DFT results

crystal	symmetry	theory	bulk modulus K [GPa]
trigonal Zr4Sb2AsP	P-3m1, #164	r²SCAN	117